| formula | system | theory | remark | work function of the surface without the monolayer [eV] |
|---|---|---|---|---|
| bare Ir(111) | ordered monolayer of the alcohol C8H18O (R-OH → RO* + ½ H2, R = octyl), 5.24 molecules per nm², 1 per cell | optB88-vdW on rev-vdW-DF2 geometries | not checked against measurements; noisy by about 0.05 eV | 5.77 |
| pristine Pt(111) | ordered monolayer of the thiol C2H6S (R-SH → RS* + ½ H2, R = ethyl), coverage 5 molecules nm⁻², 1 per surface cell | optB88-vdW on rev-vdW-DF2 geometries | not checked against measurements; noisy by about 0.05 eV | 6.01 |
| pristine Nb(110) | ordered monolayer of the thiol C12H26S (R-SH → RS* + ½ H2, R = dodecyl), coverage 3.72 molecules nm⁻², 2 per surface cell | optB88-vdW on rev-vdW-DF2 geometries | not checked against measurements; noisy by about 0.05 eV | 4.71 |
| pristine Ta(110) | ordered monolayer of the sulfonic acid C4H10O3S (R-SO3H → RSO3* + ½ H2, R = butyl), coverage 4.35 molecules nm⁻², 1 per surface cell | optB88-vdW on rev-vdW-DF2 geometries | not checked against measurements; noisy by about 0.05 eV | 4.99 |
| bare Cu(110) | ordered monolayer of the thiol C18H38S (R-SH → RS* + ½ H2, R = octadecyl), 3.72 molecules per nm², 1 per cell | optB88-vdW on rev-vdW-DF2 geometries | not checked against measurements; noisy by about 0.05 eV | 4.76 |
| pristine Ti(0001) | ordered monolayer of the carboxylic acid C9H18O2 (R-COOH → RCOO* + ½ H2, R = octyl), coverage 5.39 molecules nm⁻², 2 per surface cell | r2SCAN+rVV10 on rev-vdW-DF2 geometries | not checked against measurements; r2SCAN+rVV10's magnetism here may be an artefact | 4.62 |
| pristine Al(111) | ordered monolayer of the amine C4H11N (R-NH2 → RNH2*, R = butyl), coverage 3.63 molecules nm⁻², 1 per surface cell | optB88-vdW on rev-vdW-DF2 geometries | not checked against measurements; noisy by about 0.05 eV | 4.22 |
| bare Au(111) | ordered monolayer of the phosphonic acid C6H6F9O3P (R-PO(OH)2 → RPO3H* + ½ H2, R = 1H,1H,2H,2H-perfluorohexyl), 2.29 molecules per nm², 1 per cell | optB88-vdW on rev-vdW-DF2 geometries | not checked against measurements; noisy by about 0.05 eV; without the herringbone reconstruction | 5.50 |
| bare θ-TaN(0001), ending in Ta | ordered monolayer of the phosphonic acid C6H7O3P (R-PO(OH)2 → RPO3H* + ½ H2, R = phenyl), 3.84 molecules per nm², 2 per cell | BEEF-vdW on rev-vdW-DF2 geometries | not checked against measurements | 5.25 |